Simulation summary

According to transition-state theory on r2SCAN+rVV10, tetrakis(dimethylamido)hafnium adsorbed on a full inhibitor layer of C6H6 (bound by C6H6 → C6H6*; 2.5 per nm²) on Ru (0001), bare (10 Pa gas pressure, 1.57 nm² cell) (remark: not checked against measurements; with estimated vibrations) has a log10 of the equilibrium fractional coverage by the intact molecule, ignoring reactions (250 °C) of -7.9.
At the transition-state theory on ωB97M-V//r2SCAN+rVV10 level, bis(2,4-dimethylpentadienyl)ruthenium adsorbed on hydroxylated (-111) surface of monoclinic ZrO2, with 4.5 bridging OH groups per nm² (10 Pa gas pressure, 1.33 nm² cell) (remark: not checked against measurements) shows a log10 of the equilibrium fractional coverage by the intact molecule, ignoring reactions (250 °C) of -2.8.
At the transition-state theory on rev-vdW-DF2//r2SCAN+rVV10 level, tricarbonyl(2,3-dimethylbutadiene)ruthenium adsorbed on a full inhibitor layer of butanal (bound by butanal → C4H8O*; 0.9 per nm²) on a-Si3N4 with 4.3 NH2/nm² and 4.3 NH/nm² (10 Pa gas pressure, 1.16 nm² cell) (remark: not checked against measurements; one patch of a glass that a learned potential made; the slab has a lower form; with estimated vibrations) shows a log10 of the equilibrium fractional coverage by the intact molecule, ignoring reactions (250 °C) of -8.7.
At the transition-state theory on r2SCAN+rVV10 level, RuO4 adsorbed on a full inhibitor layer of butyltrihydroxysilane (bound by Si(nBu)(OH)3 → SiC4H11O3* + H*; 2.8 per nm²), less one molecule per cell, on methyl-terminated amorphous SiO2 with residual OH (2.8 Si-CH3 and 1.4 OH per nm²), a model of SiOCH (10 Pa gas pressure, 1.45 nm² cell) (remark: not checked against measurements; one patch of a glass that a learned potential made; the slab may have a lower form; with estimated vibrations) shows a log10 of the equilibrium fractional coverage by the intact molecule, ignoring reactions (250 °C) of -4.2.